Computed values

With transition-state theory with Eckart tunneling on CCSD(T)//ωB97X-D3(BJ), we obtain for HfCl₄ + H₂O₂ → Hf(OOH)Cl₃ + HCl (gas-phase protonolysis) (remark: the same calculation in ωB97M-V missed its lab check on rates; its basis overbinds saddles with such heavy atoms, so the barrier is probably too low) a decadic logarithm of the reaction rate constant in cm³ per molecule per second at 100 °C in the high-pressure limit of -13.4, a decadic logarithm of the reaction rate constant in cm³ per molecule per second at 200 °C in the high-pressure limit of -13.5, a decadic logarithm of the reaction rate constant in cm³ per molecule per second at 300 °C in the high-pressure limit of -13.6 and a decadic logarithm of the reaction rate constant in cm³ per molecule per second at 400 °C in the high-pressure limit of -13.6.
With transition-state theory with Eckart tunneling on r2SCAN-D4//ωB97X-D3(BJ), we obtain for the gas-phase ligand exchange Pt(MeCp)(CH3)3 + BCl3 → Pt(MeCp)(CH3)2Cl + BCl2CH3 (remark: not checked against measurements; part of the path wasn't followed, so the barrier may be higher) a decadic logarithm of the reaction rate constant in cm³ per molecule per second at 100 °C in the high-pressure limit of -26.0, a decadic logarithm of the reaction rate constant in cm³ per molecule per second at 200 °C in the high-pressure limit of -23.9, a decadic logarithm of the reaction rate constant in cm³ per molecule per second at 300 °C in the high-pressure limit of -22.5 and a decadic logarithm of the reaction rate constant in cm³ per molecule per second at 400 °C in the high-pressure limit of -21.5.
With transition-state theory with Eckart tunneling on ωB97M-V//ωB97X-D3(BJ), we obtain for the reaction WCl₅(g) + Si₂H₆(g) → W(SiH₃)Cl₄(g) + SiH₃Cl(g) (remark: not checked against measurements; strong spin-orbit coupling is left out) a decadic logarithm of the reaction rate constant in cm³ per molecule per second at 100 °C in the high-pressure limit of -31.3, a decadic logarithm of the reaction rate constant in cm³ per molecule per second at 200 °C in the high-pressure limit of -27.8, a decadic logarithm of the reaction rate constant in cm³ per molecule per second at 300 °C in the high-pressure limit of -25.4 and a decadic logarithm of the reaction rate constant in cm³ per molecule per second at 400 °C in the high-pressure limit of -23.8.
With transition-state theory with Eckart tunneling on PBE0-D3(BJ)//ωB97X-D3(BJ), we obtain for gas-phase CH₃CH₂I activation by RhCl(CO) through oxidative addition to yield Rh(C₂H₅)ClI(CO) (remark: the same calculation in ωB97M-V missed its lab check on rates; needs a change of spin, so may be far slower; overstated, as the saddle lies below the reactants; may be far slower at low pressure; backside and radical paths weren't searched) a log10(k_∞/cm³ molecule⁻¹ s⁻¹) at 100 °C on the singlet surface of -10.1, a log10(k_∞/cm³ molecule⁻¹ s⁻¹) at 200 °C on the singlet surface of -10.9, a log10(k_∞/cm³ molecule⁻¹ s⁻¹) at 300 °C on the singlet surface of -11.5 and a log10(k_∞/cm³ molecule⁻¹ s⁻¹) at 400 °C on the singlet surface of -12.0.
With transition-state theory with Eckart tunneling on ωB97M-V//ωB97X-D3(BJ), we obtain for the gas-phase reaction Si(OCH3)3(CH2CH2CH3) + C6H5OH → Si(OCH3)2(OC6H5)(CH2CH2CH3) + CH3OH (second reactant: a molecular model of a phenolic hydroxyl; surface modeled: an oxidised carbon mask, or a resist) (remark: not checked against measurements) a decadic logarithm of the reaction rate constant in cm³ per molecule per second at 100 °C in the high-pressure limit of -28.9, a decadic logarithm of the reaction rate constant in cm³ per molecule per second at 200 °C in the high-pressure limit of -26.4, a decadic logarithm of the reaction rate constant in cm³ per molecule per second at 300 °C in the high-pressure limit of -24.7 and a decadic logarithm of the reaction rate constant in cm³ per molecule per second at 400 °C in the high-pressure limit of -23.5.
Calculations on the gas-phase reaction SiCl(CH3)3 + Si(NH2)4 → Si(CH3)3(NH2) + SiCl(NH2)3 (second reactant: a molecular model of an amino group; surface modeled: silicon nitride) with transition-state theory with Eckart tunneling on ωB97M-V//ωB97X-D3(BJ) (remark: not checked against measurements) yield a decadic logarithm of the reaction rate constant in cm³ per molecule per second at 100 °C in the high-pressure limit of -25.8, a decadic logarithm of the reaction rate constant in cm³ per molecule per second at 200 °C in the high-pressure limit of -23.6, a decadic logarithm of the reaction rate constant in cm³ per molecule per second at 300 °C in the high-pressure limit of -22.2 and a decadic logarithm of the reaction rate constant in cm³ per molecule per second at 400 °C in the high-pressure limit of -21.2.
With transition-state theory with Eckart tunneling on PW6B95-D3(BJ)//ωB97X-D3(BJ), we obtain for the reaction PtCl₂(CO)₂(g) + SiH₄(g) → Pt(SiH₃)Cl(CO)₂(g) + HCl(g) (remark: not checked against measurements) a decadic logarithm of the reaction rate constant in cm³ per molecule per second at 100 °C in the high-pressure limit of -28.6, a decadic logarithm of the reaction rate constant in cm³ per molecule per second at 200 °C in the high-pressure limit of -25.3, a decadic logarithm of the reaction rate constant in cm³ per molecule per second at 300 °C in the high-pressure limit of -23.1 and a decadic logarithm of the reaction rate constant in cm³ per molecule per second at 400 °C in the high-pressure limit of -21.6.
Calculations on the gas-phase ligand exchange Ru(C2H5)Cp(CO)2 + AlH3 → RuH(C2H5)(CO)2 + AlH2Cp with transition-state theory with Eckart tunneling on r2SCAN-D4//ωB97X-D3(BJ) (remark: not checked against measurements) yield a decadic logarithm of the reaction rate constant in cm³ per molecule per second at 100 °C in the high-pressure limit of -19.9, a decadic logarithm of the reaction rate constant in cm³ per molecule per second at 200 °C in the high-pressure limit of -18.5, a decadic logarithm of the reaction rate constant in cm³ per molecule per second at 300 °C in the high-pressure limit of -17.6 and a decadic logarithm of the reaction rate constant in cm³ per molecule per second at 400 °C in the high-pressure limit of -17.0.
Calculations on the homogeneous gas reaction MoOCl₃ + CH₃ → MoOCl₂ + CH₃Cl (abstraction route) with transition-state theory with Eckart tunneling on CCSD(T)//ωB97X-D3(BJ) (remark: not checked against measurements; its basis overbinds saddles with such heavy atoms, so the barrier is probably too low) yield a decadic logarithm of the reaction rate constant in cm³ per molecule per second at 100 °C in the high-pressure limit of -18.6, a decadic logarithm of the reaction rate constant in cm³ per molecule per second at 200 °C in the high-pressure limit of -17.4, a decadic logarithm of the reaction rate constant in cm³ per molecule per second at 300 °C in the high-pressure limit of -16.7 and a decadic logarithm of the reaction rate constant in cm³ per molecule per second at 400 °C in the high-pressure limit of -16.1.
Calculations on the ligand-exchange pathway from MoOCl₄ + Si₂H₆ to MoH(O)Cl₃ + SiH₃SiH₂Cl in the gas phase with transition-state theory with Eckart tunneling on r2SCAN-D4//ωB97X-D3(BJ) (remark: not checked against measurements; part of the path wasn't followed, so the barrier may be higher) yield a decadic logarithm of the reaction rate constant in cm³ per molecule per second at 100 °C in the high-pressure limit of -25.5, a decadic logarithm of the reaction rate constant in cm³ per molecule per second at 200 °C in the high-pressure limit of -23.2, a decadic logarithm of the reaction rate constant in cm³ per molecule per second at 300 °C in the high-pressure limit of -21.6 and a decadic logarithm of the reaction rate constant in cm³ per molecule per second at 400 °C in the high-pressure limit of -20.5.
With transition-state theory with Eckart tunneling on ωB97M-V//ωB97X-D3(BJ) (ωB97X-V for some structures), we obtain for the gas-phase silylation MoO2(acac)2 + SiH4 → MoO2(SiH3)(acac) + Hacac (Hacac: acetylacetone (enol), acac: acetylacetonate) (remark: not checked against measurements) a decadic logarithm of the reaction rate constant in cm³ per molecule per second at 100 °C in the high-pressure limit of -41.5, a decadic logarithm of the reaction rate constant in cm³ per molecule per second at 200 °C in the high-pressure limit of -35.6, a decadic logarithm of the reaction rate constant in cm³ per molecule per second at 300 °C in the high-pressure limit of -31.7 and a decadic logarithm of the reaction rate constant in cm³ per molecule per second at 400 °C in the high-pressure limit of -28.9.
Calculations on the ligand-exchange pathway from PtCl₂(CO)₂ + SiH₂I₂ to PtClI(CO)₂ + SiH₂ClI in the gas phase with transition-state theory with Eckart tunneling on ωB97M-V//ωB97X-D3(BJ) (remark: not checked against measurements) yield a decadic logarithm of the reaction rate constant in cm³ per molecule per second at 100 °C in the high-pressure limit of -25.8, a decadic logarithm of the reaction rate constant in cm³ per molecule per second at 200 °C in the high-pressure limit of -23.6, a decadic logarithm of the reaction rate constant in cm³ per molecule per second at 300 °C in the high-pressure limit of -22.2 and a decadic logarithm of the reaction rate constant in cm³ per molecule per second at 400 °C in the high-pressure limit of -21.1.